First-principles data

## BaSrZnP2 [Cmc21, No. 36]
PET-OMAD-S+D3(BJ) (machine-learned potential) results
volume: 24.8 Å³/atom

## ScAsS [P4/nmm, No. 129], neutral Sc vacancy, 48-atom host supercell
hybrid DFT (HSE06) results
calculated gap between filled and empty levels: 0.000 eV

## NaH4O2I [P-1, No. 2], Se atom occupying an I lattice site, 1 out of 6
DFT (r2SCAN) results
net spin moment of the cell: 1 μB
largest spin moment on one atom: 0.520 μB

## Cu2ZnAl2 [Pmmn], (100) surface, 6.1 Å film
HISS results
remark: doubtful: it includes the strain energy of another functional's geometry
surface energy: 1.33 J/m2

## Zr4Sn2CN [P-3m1, No. 164], (11-20) surface plane, d_slab = 8.3 Å
PET-OMAD-S (machine-learned potential) results
surface energy: 1.88 J/m2

## MgV2Ga4 [I4/mmm, No. 139], neutral Mg vacancy, relative to the pure elements, supercell of 28 atoms
SOGGA11 results
remark: doubtful: it includes the strain energy of another functional's geometry
defect formation energy: 0.12 eV

## ScTi2VO6 [R3, No. 146]
DFT (PBEsol) results
density of states within about 0.4 eV of the Fermi level: 0.466 states/eV per atom
spin polarisation near the Fermi level: -9.73 %
largest spin moment on one atom: 1.652 μB

## AgBS2 [P21, No. 4]
mTASK results
remark: doubtful
hole mass (harmonic mean over directions): 1.387 m_e